Computed values

Task: estimate the DFT (PBEsol) result for wurtzite ZnS with Ca on 41.7% of the cation sites (stress-free, one quasi-random Zn28Ca20S48 cell) (remark: not checked against measurements).
Answer: longitudinal sound speed along c at open circuit 4.78 km/s

Task: estimate the DFT (PBEsol) result for wurtzite GaN with Ca on 25% of the cation sites and Nb on 12.5% of the cation sites (stress-free, one quasi-random Ga30Ca12Nb6N48 cell) (remark: not checked against measurements).
Answer: longitudinal sound speed along c at open circuit 5.64 km/s

Q: What does DFT-LDA give for GaN (wurtzite), Mg content 12.5% and W content 4.17% of cation sites (unstressed, disorder represented by a single Ga40Mg6W2N48 quasirandom cell) (remark: not checked against measurements)?
A: The longitudinal sound speed along c at open circuit is 7.46 km/s.

Q: What does DFT (PBEsol) give for GaN (wurtzite), Mg content 16.7% and Ti content 16.7% of cation sites ((0001) film, εxx = εyy = +2%, single SQS cell (Ga32Mg8Ti8N48)) (remark: not checked against measurements)?
A: The longitudinal sound speed along c at open circuit is 7.08 km/s.

Task: estimate the DFT (PBEsol) result for GaN (wurtzite), Be content 4.17% and Si content 4.17% of cation sites (unstressed, disorder represented by a single Ga44Be2Si2N48 quasirandom cell) (remark: not checked against measurements).
Answer: longitudinal sound speed along c at open circuit 8.12 km/s